Simulation summary

Within r2SCAN, a Ga atom (bonded to 5 O; 2.58 Å from the defect) at interstitial H (charge -1; as a hydroxyl; nearest metals Ga at 2.4 Å, Ga at 2.6 Å, In at 2.6 Å, Ga at 2.7 Å and In at 3.0 Å) in amorphous In-Ga-O with In:Ga = 1:2 (remark: not checked against measurements; a learned potential made the glass; metals trap two of the electrons, and in HSE06 such forms are almost never as stable as charge +1; without the cell's charged background, about 0.2 eV higher per unit of positive charge; with the core hole its sign may differ) is found to have an initial-state Ga 1s core-level shift (CLS) from the mean Ga binding energy in the defect-free film of -0.22 eV and an initial-state Ga 1s core-level binding energy shift relative to the same atom in the defect-free structure of 0.13 eV.
Within optB88-vdW//rev-vdW-DF2, Al(acac)(CH3)(a) → Al(CH3)(a) + acac(a) on ruthenium (10-11) (acac: acetylacetonate) (remark: the same calculation in rev-vdW-DF2 missed its lab check; the barrier may be too low, as DFT didn't follow the whole path) is found to have an ETS − EIS, with the adsorbed reactant as initial state of 1.19 eV.
Within HISS, a V_N–2F complex near the Al2SiO5/GaN(0001) interface (d = 1.5 Å into GaN, interface 1: Ga-polar GaN(0001)/Al2SiO5) (remark: one site in one model; the defect moves or rebonds away from this site; not checked against measurements) is found to have a total binding energy with respect to 2 isolated F atoms (positive = stable), with the charge state held at +1 of 9.19 eV.
Within r2SCAN, Cl_i in niobium trialuminide (NbAl3) [I4/mmm, No. 139] (ground-state configuration, Cl adjacent to 5 Al and 1 Nb) is found to have a Bader charge on Cl of -1.46 e and a Cl Bader volume of 17.9 Å³.
a heterobilayer of ZrSSe over HfSe2, stacked AbC BaC, with atomic planes S, Zr, Se from the bottom up in the upper layer (site letters run upward, cations lowercase and anions uppercase, layers constrained to equal in-plane lattice constants) was studied in rev-vdW-DF2 (remark: not checked against measurements), where its potential step (top vacuum minus bottom vacuum) equals -106.6 mV, its rigid-layer shear (C) mode frequency equals 13.3 cm⁻¹ and its wavenumber of the rigid-layer breathing mode equals 31.7 cm⁻¹.
MoO2Cl2 on B-precovered Mo(321) (16.2 B/nm²) (simulation cell of 1.11 nm² in the surface plane) was studied in r²SCAN+rVV10//rev-vdW-DF2 (remark: the same calculation in rev-vdW-DF2 missed its lab check on clean surfaces; it may split as it lands; an adsorbed state may be short-lived; the search may have missed a lower arrangement of the layer), where its E_ads − E_ads(clean surface), positive if weaker equals 3.21 eV.
The ligand transfer F* + Al(CH3)3 → CH3* + AlF(CH3)2, which hands CH3 to a top Ga atom (originally bonded to 3 F and 2 O) on fluorinated β-Ga2O3 (010) surface with an F coverage of 11.6 nm⁻² (lateral cell area of 1.37 nm²) was studied in RPBE//r²SCAN+rVV10 (remark: not checked against measurements; the surface is metastable, as it has a lower form), where its ΔE of the deepest bound state found vs. the separated reactants equals -2.06 eV and its reaction energy from the deepest bound state found to the separated products equals 0.57 eV.
interstitial F in amorphous In-Ga oxide (In:Ga = 2:1) (mean over sites) was studied in r²SCAN + transition-state theory (remark: a learned potential made the glass; not checked against measurements; a lower hop is often missed; one hop doesn't show how mobile it is; leaves out hops that are too fast for the theory, which lowers the mean), where its log10 Γ for the lowest-barrier hop of F to another site, Γ in s⁻¹, q = -1, 100 °C equals -0.9, its log10 Γ for the lowest-barrier hop of F to another site, Γ in s⁻¹, q = -1, 250 °C equals 3.0 and its log10 Γ for the lowest-barrier hop of F to another site, Γ in s⁻¹, q = -1, 400 °C equals 5.2.
Within r²SCAN + T-matrix and Boltzmann transport, P_i in aluminum arsenide (AlAs) (net charge -1 per defect, number density 1 x 10^20/cm^3, scattering by free charge carriers excluded) (remark: this method missed its lab check on dopants that give free carriers; the defect's scattering is probably a little low) is found to have an average defect scattering rate of 0.5 THz phonons from the force-constant difference alone of 0.059 ns⁻¹, an average defect scattering rate of 1 THz phonons from the force-constant difference alone of 1.2 ns⁻¹, an average defect scattering rate of 1.5 THz phonons from the force-constant difference alone of 9.6 ns⁻¹, an average defect scattering rate of 2 THz phonons from the force-constant difference alone of 63 ns⁻¹, an average defect scattering rate of 3 THz phonons from the force-constant difference alone of 84 ns⁻¹ and an average defect scattering rate of 4 THz phonons from the force-constant difference alone of 71 ns⁻¹.
Within PBE0-D3(BJ)//ωB97X-D3(BJ), the gas-phase protolysis Ru(MeCp)2 + CH3OH → Ru(CH3O)(MeCp) + MeCpH (MeCpH: 1-methylcyclopentadiene) (remark: the same calculation in ωB97M-V missed its lab check on activation energies; the saddle lies below the separated products) is found to have an activation enthalpy ΔH‡ at 298 K for the singlet pathway from isolated reactants of 187.0 kJ mol⁻¹.
Within HSE06, Nb_Al in ordered In0.5Al0.5P [P-4m2, No. 115] is found to have a distance between Nb and its nearest neighbor P in the -1 charge state of 2.49 Å and an off-center displacement of Nb (charge state -1) of 0.12 Å.
an extra Br atom in amorphous Ti42Si8N50 (mean over cells, without zero-point energy) was studied in r2SCAN (remark: not checked against measurements; an unconverged hop may be higher; leaves out a cell with no converged saddle; for H in metallic glasses such barriers are mostly above the measured ones; a learned potential made the glass), where its activation energy for permeation per atom relative to Br2 gas equals 3.85 eV.
Within r²SCAN+rVV10, the W monomer on Al(111) with a quarter of the first-layer atoms replaced by Mg (remark: the adatom is metastable, as it's lower once it enters or rearranges the surface; functionals disagree on its spin; the added element's arrangement is assumed) is found to have an energy change on exchange with a surface atom of -3.090 eV.
Within rev-vdW-DF2, the band of the twist of NH2 bonded to Hf and Si (mixed with the wag of NH2 bonded to Hf and Si; 2 modes per cell) at the reacting site before the step N-H* + N-HfCl3* → (N)2HfCl2* + HCl (earlier: HfCl4 binds at N-H and loses Cl as HCl) on β-Si3N4(0001) with NH2 and NH coverages of 6.0 and 6.0 nm⁻² (lateral cell size 1.5 nm²) (remark: such values missed their lab check in r2SCAN+rVV10) is found to have a harmonic band position averaged over modes with intensities as weights of 953 cm⁻¹.
F on O's site next to N on O's site in HfSiO4 [I41/amd] (charge -1, spin 1/2, about Cs symmetry, nucleus: F with 2 Hf at 2.04 to 2.29 Å, part of the defect, 2.57 Å from the atom with the most spin) was studied in DD-PBE0 on HSE06 geometries (remark: this charge is never the stable one), where its isotropic ¹⁹F hyperfine coupling constant equals -4.08 MHz, its axial component b of the fluorine-19 hyperfine interaction (A∥ = a_iso + 2b) equals 1.04 MHz and its atomic spin population (Voronoi partitioning) equals 0.000 electrons.
Within r2SCAN, the Sc_Al–H_i pair in aluminum nitride (AlN) (M_tot = 0 μ_B at q = +1, M_tot = 1 μ_B at q = 0, metastable state at q = +1) (remark: one charge is never the lowest (negative U); such values missed their lab check) is found to have a ΔE_rel at q = +1, initial geometry q = 0 of 3.17 eV and a ΔE_rel at q = 0, initial geometry q = +1 of 1.54 eV.
Within RPBE on r²SCAN geometries, the recoil ejection of NH3 from the surface of H-modified TiN(100) (16.8 H nm⁻² added to the bare surface) (outward momentum normal to the surface imparted to the entire NH3 moiety, attached via 1 N–Ti bond with its N lying 0.49 Å beneath the topmost atom, 0.71 nm² simulation cell, 0 K) (remark: not checked against measurements) is found to have a frozen-fragment dissociation energy for loss of neutral NH3 of 1.01 eV.
Within r²SCAN+rVV10, Ca-substituted polar orthorhombic ZrO2 with Ca on 6.25% of cation sites and 3.12% of the O sites vacant to compensate it ((111) thin film under 0% biaxial strain, one quasirandom Zr30Ca2O62 supercell) (remark: not checked against measurements; the polar phase is strongly distorted) is found to have an average low-frequency dielectric constant at constant strain of 31.5, a through-thickness static dielectric constant at fixed strain of 33.7, a mean electronic dielectric constant of 4.93, a static relative permittivity εr along the long axis a at constant strain of 23.1, a static relative permittivity εr along the b axis at constant strain of 30.1 and an εc at fixed strain (static, polar axis) of 41.5.
Cu_Ti in rutile (titanium dioxide) (M_tot = 5 μ_B at q = +2, M_tot = 4 μ_B at q = +1, metastable state at q = +1) was studied in HISS (remark: the same atoms are lower as another defect; depends on the cell's size; the host also self-traps holes; from an extrapolated curve; such barriers missed their lab check, and real ones can be far lower), where its Eb,p (classical, CC diagram, q = +1 before capture) equals 0.05 eV and its Marcus barrier for hole capture in charge state +1 equals 0.04 eV.
The reaction SiH2Cl2(g) → SiH2Cl* + Cl* (dissociative adsorption; SiH2Cl goes to the Ge atom and Cl to the Ga atom) at the two atoms of one dimer (bare Ge and bare Ga) on otherwise H-covered Ge(001) with a (2×1) reconstruction (2.56 nm² slab cell) was studied in r²SCAN+rVV10 (remark: not checked against measurements), where its adsorption energy prior to reaction, negative for binding equals -0.51 eV and its reaction energy ΔE, separated reactants → product equals -1.19 eV.
Within HSE06 on r²SCAN geometries, an In atom (bonded to 6 O; 2.83 Å from the defect) at an O vacancy holding two H (charge +2; as one H on metal and a hydroxyl; the missing O was bonded to 2 Ga and 1 Zn; nearest metals Ga at 1.8 Å, Zn at 1.9 Å, Ga at 2.8 Å, Ga at 3.2 Å and In at 3.5 Å) in amorphous In-Ga-Zn oxide (In:Ga:Zn = 10:1:1) (remark: such values missed their lab check, which had only other elements; a learned potential made the glass) is found to have a QCC C_Q for In-115 of 283 MHz.
A Ta atom (in Cl3Ta; bonded to 3 Cl, and to 3 O of the surface) of the adsorbed product of the step O-H* + O-TaCl4* → (O)2TaCl3* + HCl (earlier: TaCl5 binds at O-H and loses Cl as HCl) on amorphous Ta2O5 with 4.7 OH per nm² (coverage 0.79 per nm²) was studied in r²SCAN ΔSCF on r²SCAN+rVV10 geometries (remark: not checked against measurements; one small patch, and a learned potential made the glass; the surface is metastable, as it has a lower form; the product may have lower forms; less sure for a transition metal in a compound), where its Ta 4f7/2 binding energy shift relative to Ta bonded to 5 Cl in gas-phase TaCl5 equals -3.20 eV, its initial-state contribution to the tantalum 4f7/2 chemical shift from tantalum with 5 bonded chlorine neighbours in TaCl5 vapour equals -2.09 eV and its electronic relaxation part of the tantalum 4f7/2 XPS shift, referenced to Ta attached to 5 Cl in TaCl5 vapour equals -1.11 eV.
Within rev-vdW-DF2, dissociation of adsorbed AlCl2F into AlCl2* and F* on the Al/Ir-terminated (110) surface of IrAl at a F precoverage of 11.7 nm⁻² (simulation cell of 1.02 nm² in the surface plane) (remark: this method missed its lab check on clean surfaces' barriers; the layer has a lower arrangement that the search missed; the surface itself rearranges; the layer rearranges into a higher form than its reference, and a lower one may exist; may include a further rebuilding of the surface; any barrier to entering the layer is left out; only an estimate, as no saddle converged) is found to have an apparent activation energy relative to the gas-phase reactant of -0.12 eV.
Within r²SCAN on HSE06 geometries, Co_Ge in germanium (Ge) (at the measured lattice, charge 0, spin 1/2, about C3v symmetry, nucleus: Ge with 4 Ge at 2.44 to 2.45 Å, 6.17 Å from the atom with the most spin, mean of 3 alike) (remark: may be spin-contaminated) is found to have an atomic spin population (Voronoi partitioning) of 0.011 electrons.